With r²SCAN with HSE06 band edges, we obtain for a W_{i} center in CaWO4 (I4_1/a) (in the growth that favours it most) (remark: further charges may be stable) a formation energy with the Fermi level at midgap of 2.67 eV.
With r²SCAN with HSE06 band edges, we obtain for Cr on Zn's site in CdZn3Se4 (P-43m) (in the growth that favours it most) a formation energy with the Fermi level at midgap of 0.74 eV.
With r²SCAN with HSE06 band edges, we obtain for a Mg_{Ga} center in luzonite-type InGa3N4 (in equilibrium with the phases into which the crystal would decompose) a formation energy with the Fermi level at midgap of 0.87 eV.
Calculations on Se on Te's site in Mg4TeSe3 (R3m) (in the growth that favours it most) with r²SCAN+rVV10 with HSE06 band edges yield a formation energy with the Fermi level at midgap of -0.09 eV.
Calculations on a Vac_{Cd} center in CdZn4O5 (I-4m2) (in the growth that favours it most) with r²SCAN with HSE06 band edges (remark: further charges may be stable) yield a formation energy with the Fermi level at midgap of 3.84 eV.
With r²SCAN+rVV10 with HSE06 band edges, we obtain for a Se_{i} center in alpha-SnSe (in the growth that favours it most) (remark: further charges may be stable) a formation energy with the Fermi level at midgap of 2.13 eV.
Calculations on interstitial Cl in zinc-blende GaAs (F-43m) (in the growth that favours it most) with r²SCAN with HSE06 band edges yield a formation energy with the Fermi level at midgap of 3.36 eV.
Calculations on Se vacancy in wurtzite ZnSe (P63mc) (in the growth that favours it most) with r²SCAN with HSE06 band edges yield a formation energy with the Fermi level at midgap of 2.04 eV.